DFT results

crystal	system	theory	remark	result
polar orthorhombic (Pca21) Hf0.5Zr0.5O2 with Lu on 6.25% of the cation sites and compensating vacancies on 1.56% of the O sites	(111) film at +2% biaxial strain, one quasi-random Hf15Zr15Lu2O63 cell, single domain, axis 1 the long one and 3 along the polarization as counted from fluorite	r²SCAN+rVV10	not checked against measurements	33 component of the piezoelectric stress tensor e -1.22 C/m²; 31 component of the piezoelectric stress tensor e -2.06 C/m²; 32 component of the piezoelectric stress tensor e -1.75 C/m²; 15 component of the piezoelectric stress tensor e -0.30 C/m²; 24 component of the piezoelectric stress tensor e 0.71 C/m²
polar orthorhombic (Pca21) ZrO2 with Sc on 9.38% of the cation sites and V on 9.38% of the cation sites	stress-free, one quasi-random Zr26Sc3V3O64 cell, single domain, axis 1 the long one and 3 along the polarization as counted from fluorite	DFT-HSE06	not checked against measurements; functionals disagree widely	33 component of the piezoelectric stress tensor e -0.57 C/m²
magnesium-doped Hf<sub>0.5</sub>Zr<sub>0.5</sub>O<sub>2</sub> in the polar Pca2_1 phase, Mg on 3.12% of cation sites with compensating V_O on 1.56% of O sites	(001) film at -3% biaxial strain, one quasi-random Zr16Hf15MgO63 cell, single domain, axis 1 the long one and 3 along the polarization as counted from fluorite	DFT (LDA)	not checked against measurements; functionals disagree widely	33 component of the piezoelectric stress tensor e -0.40 C/m²
Gd,Ga-codoped polar orthorhombic (Pca2_1) Hf<sub>0.5</sub>Zr<sub>0.5</sub>O<sub>2</sub> with Gd on 6.25% and Ga on 6.25% of the cation sites and compensating vacancies on 3.12% of the O sites	stress-free, one quasi-random Hf14Zr14Gd2Ga2O62 cell, single domain, axis 1 the long one and 3 along the polarization as counted from fluorite	DFT-r2SCAN	not checked against measurements	33 component of the piezoelectric stress tensor e -1.42 C/m²; 31 component of the piezoelectric stress tensor e -1.33 C/m²; 32 component of the piezoelectric stress tensor e -1.39 C/m²; 15 component of the piezoelectric stress tensor e -0.07 C/m²; 24 component of the piezoelectric stress tensor e 0.63 C/m²
neodymium-doped HfO<sub>2</sub> in the polar Pca2_1 phase, Nd on 18.8% of cation sites with compensating V_O on 4.69% of O sites	stress-free, one quasi-random Hf26Nd6O61 cell, single domain, axis 1 the long one and 3 along the polarization as counted from fluorite	DFT-HSE06	not checked against measurements; the polar phase is strongly distorted	33 component of the piezoelectric stress tensor e -0.73 C/m²; 31 component of the piezoelectric stress tensor e -1.10 C/m²; 32 component of the piezoelectric stress tensor e -0.64 C/m²; 15 component of the piezoelectric stress tensor e 0.06 C/m²; 24 component of the piezoelectric stress tensor e 0.33 C/m²
lanthanum-doped ZrO<sub>2</sub> in the polar Pca2_1 phase, La on 6.25% of cation sites with compensating V_O on 1.56% of O sites	(001) film at -2% biaxial strain, one quasi-random Zr30La2O63 cell, single domain, axis 1 the long one and 3 along the polarization as counted from fluorite	DFT-PBEsol	not checked against measurements; functionals disagree widely	33 component of the piezoelectric stress tensor e -1.05 C/m²
w-ZnO:Ca with Ca at 25% of cation sites	(0001) film at 0% biaxial strain, one quasi-random Zn36Ca12O48 cell, single domain	DFT-PBEsol	not checked against measurements	33 component of the piezoelectric stress tensor e 1.71 C/m²; 31 component of the piezoelectric stress tensor e -0.61 C/m²; 15 component of the piezoelectric stress tensor e -0.42 C/m²; effective piezoelectric stress coefficient e<sub>31</sub>,f of a clamped film -1.86 C/m²
wurtzite AlN with Mg on 12.5% of the cation sites and Hf on 12.5% of the cation sites, with the dopants filling whole columns along c	stress-free, Al36Mg6Hf6N48 cell, single domain	DFT-r2SCAN	not checked against measurements	33 component of the piezoelectric stress tensor e 1.99 C/m²; 31 component of the piezoelectric stress tensor e -0.70 C/m²; 15 component of the piezoelectric stress tensor e -0.26 C/m²; effective piezoelectric stress coefficient e<sub>31</sub>,f of a clamped film -1.48 C/m²